Computed values

[PBE] Ni₆PtFe (space group P4/mmm, tetragonal): cell parameter a = 3.606 Å, c = 7.174 Å